Q: What does PBEsol give for FeNi10Pt (C2/m, No. 12)?
A: The E_mix (ref. FeNi5 and PtNi5, both Cmmm) is 7.764 meV per atom, the polycrystalline Poisson's ratio ν (Hill average) is 0.303, the polycrystalline longitudinal sound velocity is 5.914 km s⁻¹, the shear sound speed (polycrystalline) is 3.145 km s⁻¹ and the elastic Debye temperature θ_D is 471.6 K.